With r²SCAN, we obtain for PtSeTe (11-20) (P3m1, #156) (7.8-Å-thick slab) a DOS within ~0.2 eV of E_F of 0.619 states/eV per atom.
With MACE-MPA-0 (machine-learned potential), we obtain for θ-tantalum(III) nitride (11-20) (P-6m2, #187) (5.9-Å-thick slab) a surface energy σ of 2.63 J/m^2.
With SevenNet-l3i5 (machine-learned potential), we obtain for TiSn3O8 (P3m1, #156) a volume per atom of 28.5 A^3/atom.
With LAK, we obtain for a sheet of ZnAl2P2I2 a calculated E_gap of 2.17 eV.
Calculations on a sheet of Ge4SeS3 with optB86b-vdW yield an electron affinity (EA) of 3.35 eV.
Calculations on orthorhombic magnesium germanium nitride (010) (Pna21, #33) (9.9-Å-thick slab) with PBEsol yield a VBM depth below vacuum of 5.53 eV.
Calculations on B at a substitutional site (BC) in BC8 carbon (substitution level 1/32) with PBEsol yield a substitutional energy of 1.38 eV.
Calculations on a neutral Mg-on-Al antisite (MgAl) in MgInAlO4 (R3m, #160) (cell size N_atoms = 28) with PBEsol yield an average outward movement of the atoms coordinating the defect site of 0.115 Å and a max. displacement of host atoms of 0.136 Å.
With LDA, we obtain for PdPtTe2 (R3m) (remark: doubtful: it includes the strain energy of another functional's geometry) a ΔH_f of -0.31 eV atom⁻¹.
With r²SCAN, we obtain for rock-salt scandium monophosphide (001) (Fm-3m, #225) (15.9-Å-thick slab) a calculated E_gap of 0.00 eV. In experiments on bulk ScP (Fm-3m), the band gap is 1.1 eV.
Calculations on indium(II) telluride (101) (I4/mcm, #140) (5.4-Å-thick slab) with LDA yield a VBM depth below vacuum of 4.83 eV.
Calculations on a neutral Ga-on-S antisite (GaS) in 2H-gallium monosulfide (Ga-rich chemical potentials, 32 atoms per supercell, biaxial ε_∥ = +0.8% in (0001)) with PBE+D3(BJ) (remark: doubtful) yield a formation enthalpy of 2.04 eV.
Calculations on F at the O position (FO) (site 1 of 2) in Pb2TiRuO6 (I4/m, #87) (with 8.33% fluorine) with PBEsol yield a DOS within ~0.4 eV of E_F of 0.343 states/eV per atom, a spin polarization near E_F of -43.22 % and a total spin moment per cell of 2.949 μ_B.
With PBEsol, we obtain for the (001) surface of bcc Fe (Im-3m) (8.5 Å film) (remark: doubtful: it includes the strain energy of another functional's geometry) a surface energy σ of 3.03 J/m^2. When Fe (Im-3m) is measured, the mean surface energy is 1.95 J/m².
Calculations on Mg2ZnS3 (11-20) (P-3m1, #164) (5.4-Å-thick slab) with PBE+D3 yield a VBM depth below vacuum of 4.59 eV.
Calculations on Li2CdMn3O8 (R-3m, #166) with LDA+U yield a largest local magnetic moment (spin contribution) of 3.124 μ_B.